DFT results

Within DFT-PBE, trigonal Ge6 Pb1 Si5 (space group P3m1, No. 156) (-1% uniaxial strain along [0001]) is found to have a DOS within ~0.4 eV of E_F of 0.114 states/eV per atom, an energy difference ΔE with respect to the unstrained lattice of 0.829 meV atom⁻¹ and a uniaxial stress (+ tensile, − compressive) of -0.940 GPa.

trigonal Nb1 Te4 W1 (space group P3̄m1, No. 164) was studied in rev-vdW-DF2 (remark: doubtful), where its DOS within ~0.4 eV of E_F equals 0.460 states/eV per atom.

trigonal C3 Nb1 Ta2 (space group P3̄m1, No. 164) was studied in DFT-r2SCAN, where its DOS within ~0.4 eV of E_F equals 0.317 states/eV per atom.

Within r2SCAN+rVV10, orthorhombic Cl4 Ga3 Ni3 P4 (space group Imm2, No. 44) (on the lattice of Fe3Ni3P4Cl4) (remark: doubtful) is found to have a DOS within ~0.4 eV of E_F of 0.271 states/eV per atom.

Within DFT-r2SCAN, hexagonal Re1 Se8 W3 (space group P6̄m2, No. 187) (at 1.5 GPa) (remark: doubtful: the average over energy may be far from the value at the Fermi level itself, and can even change the other way) is found to have a DOS within ~0.4 eV of E_F of 0.237 states/eV per atom.

Within DFT-r2SCAN, AgCu3O8 (space group Amm2) is found to have a DOS within ~0.4 eV of E_F of 0.434 states/eV per atom.

orthorhombic Fe1 Mn1 Pd1 (space group Fmm2, No. 42) was studied in RPBE, where its DOS within ~0.4 eV of E_F equals 1.281 states/eV per atom and its maximum site-projected spin moment equals 2.852 μ_B.

trigonal Cr1 N3 Nb1 Ti1 (space group P3̄m1, No. 164) was studied in DFT-PBEsol, where its DOS within ~0.4 eV of E_F equals 0.465 states/eV per atom, its spin polarization near the Fermi level equals 1.73 % and its maximum site-projected spin moment equals 2.137 μ_B.

monoclinic C9 Si7 (space group Pm, No. 6) was studied in WC, where its DOS within ~0.4 eV of E_F equals 0.123 states/eV per atom.

Within DFT-PBEsol, Ru3RhCo2Al6 (space group Cm) (-3.6% biaxial strain in the (001) plane, other dimensions held) (remark: doubtful) is found to have a DOS within ~0.4 eV of E_F of 0.429 states/eV per atom.

trigonal Mo1 N2 W1 (space group P3̄m1, No. 164) was studied in DFT-PBEsol (remark: doubtful: the cells may differ in a second way, such as a distortion that only some of them made, so their differences needn't come from the stated change), where its DOS within ~0.4 eV of E_F equals 0.439 states/eV per atom.

Within DFT-PBE, monoclinic C1 Hf3 N5 Zr3 (space group Cm, No. 8) (+3% uniaxial strain along [100], other dimensions held) is found to have a DOS within ~0.4 eV of E_F of 0.277 states/eV per atom, an energy difference ΔE with respect to the unstrained lattice of 14.64 meV atom⁻¹ and a uniaxial stress (+ tensile, − compressive) of 12.68 GPa.

Within DFT-r2SCAN, trigonal Mo5 N8 W3 (space group P3m1, No. 156) (at 2 GPa) is found to have a DOS within ~0.4 eV of E_F of 0.349 states/eV per atom.

Within DFT-PBEsol, hexagonal Ag3 Hf1 (space group P6₃/mmc, No. 194) (on the lattice of HfPd3) is found to have a DOS within ~0.4 eV of E_F of 0.931 states/eV per atom.

Within r2SCAN+D3(BJ), monoclinic Hf1 Se2 Ta1 Te2 (space group Cm, No. 8) (remark: doubtful: the average over energy may be far from the value at the Fermi level itself, and can even change the other way) is found to have a DOS within ~0.4 eV of E_F of 0.431 states/eV per atom.

Within vdW-DF2, trigonal Ni3 Pt1 Si1 Ti1 (space group P3m1, No. 156) is found to have a DOS within ~0.4 eV of E_F of 0.717 states/eV per atom.